At the r²SCAN level, Ta2Ni3S8 (space group Pbam) shows a mean effective mass m* of the heavier charge carrier of 2.63 m₀.
According to r²SCAN, AgP8I (space group P-1) has a mean effective mass m* of the heavier charge carrier of 0.57 m₀.